Simulation summary

Calculations on the Tc–Pt pair (neutral atoms, isolated) (lowest electronic state found, positive when Pt carries the partial positive charge) with scalar-relativistic r2SCAN yield an electric dipole moment at an internuclear distance of 1.5 Å of 1.06 D, an electric dipole moment at an internuclear distance of 1.6 Å of 1.00 D, an electric dipole moment at an internuclear distance of 1.8 Å of -0.95 D, an electric dipole moment at an internuclear distance of 2 Å of -1.79 D and an electric dipole moment at an internuclear distance of 2.2 Å of -2.65 D.
Calculations on an In atom (bonded to 5 O; to 6 O without the defect; 2.97 Å from the defect) at an O vacancy (charge +2; the missing O was bonded to 2 In, 1 Ga and 1 Zn; nearest metals In at 2.3 Å, Zn at 2.5 Å, In at 3.0 Å, Ga at 3.3 Å and Ga at 3.4 Å) in amorphous InGaZnO4 (cooled at 270 K/ps) with r2SCAN meta-GGA (remark: not checked against measurements; a learned potential made the glass; includes a lasting rearrangement of the glass; without the cell's charged background, about 0.2 eV higher per unit of positive charge; with the core hole its sign may differ) yield an In 1s binding energy shift in the initial-state approximation, relative to the In mean in the pristine film of 0.42 eV and an initial-state In 1s core-level binding energy shift relative to the same atom in the defect-free structure of 0.08 eV.
Calculations on the reaction SiMe2(nOct)(NMe2) → C12H28NSi* + H* (by C-H scission; SiMe2(nOct)(NMe2) = (dimethylamino)dimethyl(octyl)silane) on clean tungsten (110) surface (supercell area 1.48 nm², p_gas = 10 Pa) with transition-state theory on optB88-vdW//r2SCAN+rVV10 (remark: r2SCAN+rVV10 missed its lab check on sticking probabilities; crowded by its periodic images) yield a log10(r_net / s⁻¹) per site at 150 °C, competing reactions neglected of 4.2, a log10(r_net / s⁻¹) per site at 250 °C, competing reactions neglected of 4.2, a log10(r_net / s⁻¹) per site at 350 °C, competing reactions neglected of 4.2 and a log10(r_net / s⁻¹) per site at 450 °C, competing reactions neglected of 4.1.
Calculations on one Sb atom on free-standing monolayer h-BN with a four-atom hole (one N and its three neighbours) whose 6 rim atoms each carry one H with RPBE on r2SCAN+rVV10 geometries (remark: not checked against measurements; assumes that the spin changes freely) yield a penetration barrier through the sheet from the landing site of 2.56 eV.
Calculations on the gas-phase negative-ion formation process PdO + e⁻ → O⁻ + Pd with ωB97M-V//ωB97X-D3(BJ) (remark: not checked against measurements) yield a minimum energy thermochemically required for the reaction at 0 K of 0.68 eV.
Calculations on the ligand transfer F* + SiCl4 → Cl* + SiFCl3, which hands Cl to the added Al atom (originally bonded to 5 F; already with 2 Cl in place of as many F) on α-AlF3(01-12) carrying one AlF3 adspecies (A = 1.92 nm² per surface cell) with transition-state theory on RPBE//r2SCAN+rVV10 (remark: r2SCAN+rVV10 missed its lab check on barriers; a higher saddle may lie on the way; the barrier may be largely the molecule's release from another site; the products lie above the transition state) yield a common logarithm of the reaction frequency per free site in s⁻¹ at 150 °C, gas supplied at 1 Torr of -16.1, a common logarithm of the reaction frequency per free site in s⁻¹ at 250 °C, gas supplied at 1 Torr of -12.8 and a common logarithm of the reaction frequency per free site in s⁻¹ at 350 °C, gas supplied at 1 Torr of -10.5.
With r2SCAN meta-GGA, we obtain for an added nitrogen atom in amorphous TaN (individual cell, highest-lying saddle on the easiest path for long-range transport, local environment: Ta at 1.93, 1.97, 1.98 Å) (remark: a learned potential made the glass) an imaginary vibrational frequency of N in the fixed host (lowest of three modes) of 288 cm⁻¹, a middle of the three N normal-mode frequencies in a rigid host of 740 cm⁻¹ and a highest of the three N vibrational frequencies with host atoms fixed of 844 cm⁻¹.
Calculations on the etch step (*N)2(*NH)Si(OH) + HF(g) → (*N)2SiF(OH)···*NH2 (HF adding across the Si-N back bond (to *NH)) on NH2/NH-terminated β-Si3N4(0001) (6.0 NH2/nm², 6.0 NH/nm²) (1.50 nm² slab model) with HSE06-D3(BJ)//r2SCAN+rVV10 with a ωB97M-V cluster correction (remark: not checked against measurements) yield a ΔE_ads prior to reaction (< 0 when bound) of -0.65 eV and a reaction energy ΔE_r (product relative to isolated reactants) of 0.47 eV.